First-principles data

MACE-MPA-0 (machine-learned potential) gives InAl3AsBi3 (Cm) a volume of 32 Å³/atom.
DFT (r2SCAN) predicts that AgLiCl2 (R-3m, #166) (-1% uniaxial deformation along [0001]) has a volume of 19 Å³/atom.
MACE-MPA-0+D3(BJ) (machine-learned potential) predicts that TiZr3O8 (C222) has a volume of 14 Å³/atom.
PBEsol+D3(BJ) gives Cd2SSe (P-6m2) (-1.2% biaxial strain in the (0001) plane) a volume of 20 Å³/atom.